First-principles data

GeTe2 (space group P-3m1) by DFT-r2SCAN => energy width of the hyperbolic regime 0.00 eV, C* (CIE L*C*h) 9, CIE 1976 lightness (L*) 90, a* (CIE 1976 L*a*b*) 7, CIE b* 6, minimum plasma frequency over polarization directions 7.84 eV